Calculated properties

1. (10-10) hexagonal ScCoGe surface in P-62m, no. 189, 11.0 Å film: MACE-MPA-0 (machine-learned potential) surface energy γ 1.8 J/m^2
2. SrSnS2 in P21/m, (100) surface, 12.6 Å film: SCAN+rVV10 (remark: doubtful: it includes the strain energy of another functional's geometry) surface energy γ 0.6 J/m^2
3. (010) orthorhombic PtSi₂ surface in Pnnm, no. 58, 12.0 Å film: PET-MAD-S 1.6 (machine-learned potential) surface energy γ 1.5 J/m^2
4. (100) tetragonal Al₂BAs₃ surface in I-4m2, no. 119, 7.5 Å film: SCAN+rVV10 (remark: doubtful: it includes the strain energy of another functional's geometry) surface energy γ 0.9 J/m^2
5. (100) orthorhombic Hf₂TaMoSi₂ surface in Pmn2₁, no. 31, 5.3 Å film: PET-OMAD-S (machine-learned potential) surface energy γ 2.8 J/m^2
6. ScGaN2 in R-3m, (10-10) surface, 3.6 Å film: GGA-PBEsol surface energy γ 1.8 J/m^2
7. Ti3In2Se6 in C2/m, (010) surface, 10.6 Å film: GAM (remark: doubtful: it includes the strain energy of another functional's geometry) surface energy γ 0.2 J/m^2
8. (100) monoclinic Ca₂PtAu surface in P2₁/m, no. 11, 10.8 Å film: SCAN+rVV10 (remark: doubtful: it includes the strain energy of another functional's geometry) surface energy γ 0.7 J/m^2